Q: What does r²SCAN give for Fe3Ge2Si [P6/mmm]?
A: The net magnetic moment μ is 0.0 μB per atom.